First-principles data

r²SCAN+rVV10 predicts that an unsupported monoclinic θ-Al<sub>2</sub>O<sub>3</sub>(001) film (C2/m, 6 cation layers) (indexed on a 11.8 × 2.9 × 5.6 Å cell, in-plane lattice relaxed, with areas as cut, bare) (remark: this method missed its lab check) has a change from the bulk in the spacing between cation layers 1 and 2 (counted from the surface, mean of both faces) of 1.7 %, a change from the bulk in the spacing between cation layers 2 and 3 (counted from the surface, mean of both faces) of 2.1 % and a change from the bulk in the spacing between cation layers 3 and 4 (counted from the surface, mean of both faces) of 0.7 %.